DFT results

formula & space group & functional & remark & spin polarization near E$_F$ [%] \\
\hline
Ba2FeSnO6 & Cmmm & PBEsol & doubtful & -17.72 \\